Simulation summary

[DFT (r2SCAN)] RbCo3O6 (010) surface [C2/m], 4.2 Å film: maximum local spin moment = 1.903 μ_B
[DFT (PBEsol)] ZrCoPt2 [P4/mmm]: average DOS within approximately ±0.4 eV of the Fermi level = 0.607 states/eV per atom, near-EF spin polarization = -53.25 %, maximum local spin moment = 0.850 μ_B